Computed values

formula; system; functional; remark; defect level (-1/-2) above EV of a-La2O3 [eV]; separation between the amorphous La2O3 conduction-band edge and the -1/-2 trap level, EC − Et [eV]; defect level (-1/-2) above EV of a-SiO2 [eV]; separation between the amorphous SiO2 conduction-band edge and the -1/-2 trap level, EC − Et [eV]
vacant O site near the boundary between non-crystalline La2O3 and non-crystalline SiO2; layer: amorphous La2O3, distance from interface 2: 4.0 Å, bonded atoms: 4 La; HSE06 hybrid DFT; "one site in one model; the glass itself may hold the carrier; not converged with the cell's size; this method missed its lab check"; 4.48; 0.24; 6.58; 0.90